DFT results

Compound	Case	Functional	Remark	Result
bare TiN(100) surface	reaction C12H28NSi* → CH3* + C11H25NSi* at a full inhibitor layer of (dimethylamino)dimethyl(octyl)silane (bound by SiMe2(nOct)(NMe2) → SiC12H28N* + ½ H2; 1.1 per nm²), lateral cell area: 1.78 nm²	transition-state theory on optB88-vdW//r2SCAN+rVV10	r2SCAN+rVV10 missed its lab check on layers' densities and losses; a higher saddle may lie on the way; faster ways of decomposing weren't searched; the product can fall back, so it assumes a further step that takes 1 s; the products may lie far above their lowest places; the saddle may be that of another motion; with estimated vibrations	lg(r_net / s⁻¹) per site, competing pathways excluded, T = 150 °C -21.7; lg(r_net / s⁻¹) per site, competing pathways excluded, T = 250 °C -17.7; lg(r_net / s⁻¹) per site, competing pathways excluded, T = 350 °C -14.9; lg(r_net / s⁻¹) per site, competing pathways excluded, T = 450 °C -12.9
hydroxylated (0001) face of hexagonal wurtzite ZnO with OH in bridging positions at 5.6 groups per nm²	Mo(CO)6 adsorbed, lateral cell area: 1.08 nm²	r2SCAN+rVV10	the polar slab has an unscreened field	d_min(O_molecule–Zn_surface) 3.00 Å; net QTAIM (Bader) charge of the adsorbed species -0.06 e
β-Si3N4(0001) with 6.0 Si-H and 6.0 NH per nm²	bis(ethylcyclopentadienyl)ruthenium adsorbed, 1.50 nm² cell, gas at 10 Pa	transition-state theory on rev-vdW-DF2//r2SCAN+rVV10	not checked against measurements	base-10 logarithm of the equilibrium fractional coverage of the intact adsorbate at 250 °C, without reactions -7.7
bare Mo(110)	reaction C8H20NSi* + H2 → SiMe2(nBu)(NMe2) + H* at a full inhibitor layer of butyl(dimethylamino)dimethylsilane (bound by SiMe2(nBu)(NMe2) → SiC8H20N* + ½ H2; 2.0 per nm²), 1.54 nm² cell	optB88-vdW//r2SCAN+rVV10	r2SCAN+rVV10 missed its lab check on layers' densities and losses	reaction energy with the products still adsorbed, referenced to the separated reactants -0.51 eV; ΔEr for non-interacting reactants going to non-interacting products 0.75 eV; byproduct desorption energy, E_des 1.26 eV